Q: What does rev-vdW-DF2//r2SCAN+rVV10 give for the reaction O-SiH3* + NH2 → O-SiH2* + NH3 (hydrogen abstraction by a radical; following O-H* + SiH3(NiPr2) → O-SiH3* + HNiPr2; the grafted Si is bonded to one O of the surface) on α-cristobalite SiO2(101) with a single-silanol density of 4.9 nm⁻² (calculated in a cell of 1.63 square nanometers) (remark: not checked against measurements; depends by tenths of an eV on whether the radical is hydrogen-bonded; depends on whether the radical takes a hydrogen bond)?
A: The activation barrier (from the adsorbed state) is 0.07 eV, the transition-state energy (relative to the separated reactants) is -0.39 eV, the reverse barrier (from the adsorbed products) is 1.05 eV and the overall barrier (largest rise from any state to a later one, desorption included) is 0.57 eV.

Task: estimate the r2SCAN+rVV10//rev-vdW-DF2 result for the reaction CCCC* → CCC* + C* on Al/Rh-terminated RhAl(110) (remark: the same calculation in rev-vdW-DF2 missed its lab check).
Answer: activation barrier from the adsorbed reactant 2.51 eV

Q: What does r2SCAN give for a Ga atom (bonded to 4 O; 3.18 Å from the defect) at interstitial H (charge -1; as H on metal; nearest metals Ga at 1.6 Å, Zn at 1.8 Å, Ga at 2.9 Å, Ga at 3.2 Å and Zn at 3.2 Å) in a-GaZnO (Ga:Zn = 2:1) (remark: such values missed their lab check; a learned potential made the glass; usually not the lowest form at this charge; includes a lasting rearrangement of the glass)?
A: The quadrupole coupling C_Q of ⁷¹Ga is 15.5 MHz and the field-gradient asymmetry η is 0.75.

Task: estimate the TASK on r2SCAN+rVV10 geometries result for the MoN/o-Hf0.5Zr0.5O2/MoN stack in short circuit ((111)-oriented Pca2_1 film, Mo-terminated (0001) electrodes) (single-domain ordered-alloy film of 6 cation layers, abrupt interfaces, NiAs-type MoN coherently strained to the film, cubic fluorite as the polarization reference) (remark: the same calculation in r2SCAN+rVV10 missed its lab check; the electrode is strained by up to 5.4%; includes any change in the interface's bonding).
Answer: change in the electron barrier on polarization switching (pointing away from the electrode minus toward it) 0.30 eV